platinum diselenide (PtSe2) (No. 164)
functional: rev-vdW-DF2
unit-cell parameter a: 3.784 angstrom
lattice constant c: 4.987 angstrom
observed: a = 3.732, c = 5.072 Å (CdI2 type)